Calculated properties

Mn1 Ni6 Pt5 in P4/mmm, -1% (001) biaxial strain; r2SCAN; magnetic moment: 0.9 μB/atom